Simulation summary

* ordered CdSe0.2Te0.8 (R3m), (010) slab, 9.3 Å slab: r²SCAN electron affinity χ 3.93 eV
* ordered Hf0.5Zr0.5O2 (Pc): HSE (remark: doubtful: it includes the strain energy of another functional's geometry) energy relative to the composition-weighted average of HfO2 and ZrO2 in their P21/c forms 1.045 meV/atom
* Cd3Hg2S5 (R3m): LDA calculated energy of the lowest unoccupied state relative to the highest occupied state 0.044 eV
* TaW (Cmme), (010) surface, 6.9 Å film: LDA (remark: doubtful: it includes the strain energy of another functional's geometry) surface formation energy 3.25 J m⁻²
* delafossite PdCoO2 (R-3m), Cu-on-Pd substitution, 25% Cu doping: GGA-PBEsol mean density of states in a window of roughly ±0.4 eV centred on E_F 0.348 states/eV per atom
* Na6CdCl8 (Fm-3m), neutral Na vacancy, 30-atom cell: GGA-PBE largest atomic spin magnetic moment 0.091 μB
* Ga5N2P2As (R3m), neutral vacant P site (site 2 of 2), supercell size: 40 atoms, reference: pure elements: GGA-PBE (remark: doubtful: it includes the strain energy of another functional's geometry) formation energy E_f 2.23 eV
* Ga2Te3 (R-3m), (11-20) slab, 6.1 Å slab: RPBE (remark: doubtful: it includes the strain energy of another functional's geometry) surface formation energy 0.22 J m⁻²
* LiPd2Sb (Fm-3m), neutral Li-on-Sb antisite, 32-atom cell: GGA-PBE mean outward NN displacement Δr around the defect -0.032 Å, largest displacement of a host atom 0.032 Å
* body-centered cubic W, substitutional Mo impurity, 3.12% Mo doping: LDA mean density of states in a window of roughly ±0.4 eV centred on E_F 0.486 states/eV per atom
* ordered Sn0.5Ge0.5O2 (Pmmm): r²SCAN VRH shear modulus G 112.1 GPa, VRH-averaged elastic modulus E 287.9 GPa, Poisson's ratio (Hill) 0.284, polycrystalline P-wave velocity 7.544 km s⁻¹, v_t (polycrystal) 4.141 km s⁻¹, θ_D from elastic constants 621.6 K
* GeSb2Te4 (R3m): r2SCAN+rVV10 unit-cell edge length a 4.247 Å, unit-cell edge length c 42.01 Å, volumetric mass density 6.275 g/cm3, mean nearest-neighbour distance 2.970 Å, mean interlayer distance 14.00 Å [measured: GeSb2Te4 (stable, layered, R-3m): density 6.467 g/cm³ (calculated from lattice parameters)]
* Cd2HgSTe2 (Imm2): SCAN (remark: doubtful: it includes the strain energy of another functional's geometry) formation energy from the elements -0.39 eV/atom
* RuCoAl4 (R-3m): GGA-PBE mean density of states in a window of roughly ±0.2 eV centred on E_F 0.508 states/eV per atom
* Re (P63/mmc), (10-11) slab, 8.7 Å slab: GGA-PBEsol work function Φ 4.47 eV [measured: Re (hexagonal close-packed, P63/mmc): work function 4.8 eV (Richardson value, thermionic emission)]
* TiTaC2 (Pmmn), W-on-Ti substitution, sublattice concentration 1/8: r²SCAN mean density of states in a window of roughly ±0.4 eV centred on E_F 0.281 states/eV per atom
* ordered Sb2S1.5Se0.5Te (Pm), two-dimensional crystal, 2 monolayers: LDA (remark: doubtful) valence band maximum below the vacuum level 5.09 eV
* L21 MnFe2Al, Co-on-Fe substitution, sublattice concentration 1/16: GGA-PBEsol (remark: not the ground state) mean density of states in a window of roughly ±0.4 eV centred on E_F 0.856 states/eV per atom, near-E_F spin polarization 75.06 %, total magnetic moment per cell 17.03 μB, largest atomic spin magnetic moment 2.171 μB
* LaScTa2O8 (P1), N substituting for O (site 3 of 8), 1 in 16: MACE-MPA-0 (machine-learned potential) substitutional energy 4.48 eV
* NiAgCu2 (P4mm), (110) surface, 3.8 Å film: MACE-MPA-0 (machine-learned potential) surface formation energy 1.24 J m⁻²
* cubic spinel ZnGa2O4: GGA-PBEsol cell volume per atom 10.5 Å³ per atom
* 1T-HfS2 (P-3m1), neutral interstitial Li, biaxial ε_∥ = -1% on (0001), 27 atoms/cell: PBE+D3(BJ) calculated largest energy gap near the Fermi level 0.845 eV, calculated energy of the lowest unoccupied state relative to the highest occupied state 0.000 eV [measured: undoped HfS2 (P-3m1): band gap 1.96 eV (indirect)]
* HfZr4TiN6 (Cm): r²SCAN unit-cell edge length a 12.14 Å, b 3.143 Å, unit-cell edge length c 7.680 Å
* SnSi2Ge3 (Imm2), (010) slab, film thickness: 18.2 Å, termination: H: GGA-PBEsol electron affinity χ 3.71 eV